{"formula": "Ra₂AlAmO₅", "sg": "P2₁, No. 4", "xc": "DFT (r2SCAN)", "mean electron mass [electron masses]": 15.00}
{"formula": "Zr₃Bi₂", "sg": "Pnma, No. 62", "xc": "r2SCAN+rVV10", "electrons per atom (filled shells, Zr 4d)": 3.2, "band centre from the Fermi level (filled shells, Zr 4d) [eV]": -1.81, "electrons per atom (filled shells, Bi 6s)": 1.6, "band centre from the Fermi level (filled shells, Bi 6s) [eV]": -11.62, "electrons per atom (filled shells, Bi 6p)": 3.6, "band centre from the Fermi level (filled shells, Bi 6p) [eV]": -3.32}
{"formula": "LiCaPuO₅", "sg": "C2/c, No. 15", "xc": "DFT (r2SCAN)", "electron density of states mass [m_e]": 7.8, "effective density of conduction states at 300 K [per cm³]": 5.4e+20, "distance to the next conduction band of its spin [eV]": 0.04, "hole mass [m_e]": 3.3, "hole density of states mass [m_e]": 3.6, "effective density of valence states at 300 K [per cm³]": 1.7e+20}
{"formula": "Y₂Mg₅", "sg": "Ibam, No. 72", "xc": "DFT (r2SCAN)", "resistivity times mean free path along worst axis [×10⁻¹⁶ Ω m²]": 20.4}
{"formula": "Y₃Rh₂Sn₄", "sg": "C2/m, No. 12", "xc": "DFT (r2SCAN)", "mean Bader basin volume (Y) [Å³]": 17.0, "mean Bader basin volume (Rh) [Å³]": 22.2, "mean Bader basin volume (Sn) [Å³]": 29.0}
{"formula": "Mg₅Ag₆", "sg": "Immm, No. 71", "xc": "DFT (r2SCAN)", "states at the Fermi level [per eV per atom]": 0.33}
{"formula": "Ba₂Ti₇O₁₆", "sg": "R3̄, No. 148", "xc": "DFT (r2SCAN)", "electron mass (in the ab plane) [m_e]": 9.6, "electron mass (along c) [m_e]": 4.7}
{"formula": "K₂U₃O₈(IO₃)₄", "sg": "P1̄, No. 2", "xc": "DFT (r2SCAN)", "elastic constant (C45) [GPa]": -0.7, "elastic constant (C46) [GPa]": 0.9, "elastic constant (C56) [GPa]": -4.8}